crystal; space group; system; functional; remark; result
initially bare AlN(10-10), after adsorbing 4.3 HF per nm²; -; reaction HF(g) → HF(surface, split or whole), 0.93 nm² cell; (RPA+rSE)@PBEsol//r2SCAN+rVV10; not checked against measurements; integral reaction energy at this coverage, averaged from zero coverage -3.68 eV
quartz (SiO₂); P3₂21, No. 154; Bi incorporated on the Si sublattice, in its lowest form at each charge; DFT-HSE06; "the supercell may bias an open shell's anisotropy; not checked against measurements"; "CTL (+1/0) referenced to the valence band edge, cell volume changed hydrostatically by -1.5% 2.094 eV; CTL (+1/0) referenced to the valence band edge, cell volume changed hydrostatically by +1.5% 1.988 eV; Fermi level above EV at which the stable charge state changes between +1 and 0, with -2% biaxial strain in the (001) plane 2.160 eV; Fermi level above EV at which the stable charge state changes between +1 and 0, for the lowest-energy defect orientation at -1% strain under uniaxial stress along [100] 2.056 eV; Fermi level above EV at which the stable charge state changes between +1 and 0, for the lowest-energy defect orientation at +1% strain under uniaxial stress along [100] 1.982 eV"
clean Si₀.₅Ge₀.₅(100)-p(2×2) with buckled dimers; -; "surface Si atom (bonded to 3 Ge, and to C of the adsorbate; 0.4 Å below the adsorbate-free surface's top heavy atom) beside reacted AlEt3 (split into C4H10Al (on Ge) and C2H5 (on Si)), coverage 0.82 per nm²"; r2SCAN ΔSCF on r2SCAN+rVV10 geometries; "its lab check passed, but had no case like this; one random arrangement of the alloy; other products may be lower"; "silicon 2p3/2 ionisation energy referred to the adsorbate-free surface's vacuum level after calibration against a single measured line 104.20 eV; XPS chemical shift of Si 2p3/2 from the substrate component -0.01 eV; Si 2p3/2 initial-state shift vs. the substrate line -0.16 eV; final-state contribution to the Si 2p3/2 core-level shift relative to the substrate peak 0.15 eV"
isolated Ir adatom on Ti(0001) under 1.5% biaxial tensile strain; -; -; transition-state theory on r2SCAN+rVV10 with PBEsol's prefactor; not checked against measurements; "jump rate per path along the easiest diffusion direction at 25 °C 6.6e+08 s⁻¹; jump rate per path along the easiest diffusion direction at 100 °C 3.4e+09 s⁻¹; jump rate per path along the easiest diffusion direction at 250 °C 2.2e+10 s⁻¹; jump rate per path along the easiest diffusion direction at 400 °C 6.2e+10 s⁻¹"